Cu7Pb in Fm-3m; WC; average DOS within approximately ±0.2 eV of the Fermi level: 0.303 states/eV per atom
Bi₂NiV₆ in P6̄2m, no. 189; LDA; average DOS within approximately ±0.2 eV of the Fermi level: 1.110 states/eV per atom